First-principles data

V2GaC in P63/mmc; HSE (remark: not checked against measurements; this method has a lower state, which isn't used); Fermi surface area summed over both spins: 25.3 Å⁻²; mean Fermi velocity: 4.77 ×10⁵ m/s; density of states at the Fermi level: 0.455 states/(eV atom)
Cu₂Si₂Y in I4/mmm; GGA-PBEsol (remark: not checked against measurements); Fermi surface area summed over both spins: 19.8 Å⁻²; mean Fermi velocity: 8.15 ×10⁵ m/s; density of states at the Fermi level: 0.243 states/(eV atom)
epsilon1-Cu3Ge in Pmmn, with the a axis shorter than b; RPBE (remark: not checked against measurements); Fermi surface area summed over both spins: 30.2 Å⁻²; mean Fermi velocity: 8.95 ×10⁵ m/s; density of states at the Fermi level: 0.290 states/(eV atom)
AuCu3-type Pd₃Sc; GGA-PBEsol (remark: not checked against measurements); Fermi surface area summed over both spins: 27.3 Å⁻²; mean Fermi velocity: 5.29 ×10⁵ m/s; density of states at the Fermi level: 0.680 states/(eV atom)
LuPdAl in P-62m; TASK (remark: not checked against measurements; the lattice has imaginary phonons at 295 K in one or more functionals); Fermi surface area summed over both spins: 25.7 Å⁻²; mean Fermi velocity: 6.36 ×10⁵ m/s; density of states at the Fermi level: 0.522 states/(eV atom)
LuIr3B2 in P6/mmm; LAK (remark: not checked against measurements; the lattice has imaginary phonons at 295 K in one or more functionals); Fermi surface area summed over both spins: 18.5 Å⁻²; mean Fermi velocity: 6.05 ×10⁵ m/s; density of states at the Fermi level: 0.274 states/(eV atom)
CaCu5 in P6/mmm; LAK (remark: not checked against measurements); Fermi surface area summed over both spins: 31.9 Å⁻²; mean Fermi velocity: 8.44 ×10⁵ m/s; density of states at the Fermi level: 0.371 states/(eV atom)
Cu₂ScSi₂ in I4/mmm; TASK (remark: not checked against measurements); Fermi surface area summed over both spins: 16.6 Å⁻²; mean Fermi velocity: 8.33 ×10⁵ m/s; density of states at the Fermi level: 0.187 states/(eV atom)
θ-CuGa₂ in P4/mmm; GGA-PBEsol (remark: not checked against measurements); Fermi surface area summed over both spins: 31.7 Å⁻²; mean Fermi velocity: 12.3 ×10⁵ m/s; density of states at the Fermi level: 0.249 states/(eV atom)
bct indium; HSE (remark: not checked against measurements); Fermi surface area summed over both spins: 41.7 Å⁻²; mean Fermi velocity: 18.3 ×10⁵ m/s; density of states at the Fermi level: 0.377 states/(eV atom)
Rh₂Si in Pnma; GGA-PBEsol (remark: not checked against measurements); Fermi surface area summed over both spins: 23.3 Å⁻²; mean Fermi velocity: 2.81 ×10⁵ m/s; density of states at the Fermi level: 0.789 states/(eV atom)
Cu₂La in P6/mmm; RPBE (remark: not checked against measurements); Fermi surface area summed over both spins: 26.0 Å⁻²; mean Fermi velocity: 5.80 ×10⁵ m/s; density of states at the Fermi level: 0.638 states/(eV atom)